According to DFT-r2SCAN, Fe3Ni [P4/nmm] (remark: the magnetic order is undecided) has a maximum local moment m_max of 2.97 μB, a μ_0M of 2.24 T, a magnitude of the spin polarization at the Fermi level of 68 % and an energy by which FM order is favored over the best competing order of 4 meV per magnetic atom.

According to DFT-r2SCAN, CeHf2N3O [Pnma, no. 62] has a maximum local moment m_max of 0.83 μB, a μ_0M of 0.00 T and an energy by which FM order is favored over the best competing order of -6 meV per magnetic atom.

According to r2SCAN+U, nickel dichromate [R-3, no. 148] (remark: the magnetic order is undecided) has a maximum local moment m_max of 1.70 μB, a μ_0M of 0.04 T and an energy by which FM order is favored over the best competing order of -4 meV per magnetic atom.

According to DFT-r2SCAN, Co2Ni7Si3 [P4/mmm] (remark: the magnetic order is undecided) has a maximum local moment m_max of 1.37 μB, a μ_0M of 0.00 T, a magnitude of the spin polarization at the Fermi level of 0.00 % and an energy by which FM order is favored over the best competing order of -2 meV per magnetic atom.